DFT results

Crystal  System  Functional  Result
gaseous PO2H⁺  doublet, cation of: hydridodioxophosphorus  ωB97X-D3(BJ)  center-to-ligand d_min(P–O) 1.431 Å; longest P–O distance from the central atom to a ligand 1.562 Å; P-H internuclear distance 1.411 Å; θ_min(H–P–O) 106 deg; max. bond angle H-P-O 129 deg; ∠O–P–O 125 deg
gaseous PO(OMe)2⁺  singlet, cation of: dimethoxooxophosphorus  ωB97X-D3(BJ)  center-to-ligand d_min(P–O) 1.437 Å; longest P–O distance from the central atom to a ligand 1.511 Å; minimum O-P-O angle 107 deg; max. bond angle O-P-O 127 deg
gaseous P(OSiMe3)3  -  PBE0-D3(BJ)  r_min(P–O), centre to ligand 1.605 Å; longest P–O coordination distance at the P center 1.622 Å; IAO net atomic charge on the central phosphorus atom 1.26 e; QTAIM charge on the central P 2.32 e